Computed values

Calculations on BaZn<sub>3</sub>In (I4mm, #107) with PET-MAD-S 1.6 (machine-learned potential) yield a modulus of rigidity (Hill average) of 15.35 GPa, an E<sub>VRH</sub> of 41.03 GPa, a c<sub>11</sub> of 83.06 GPa, a c<sub>12</sub> of 9.03 GPa, a c<sub>13</sub> of 35.80 GPa and a c<sub>33</sub> of 49.30 GPa.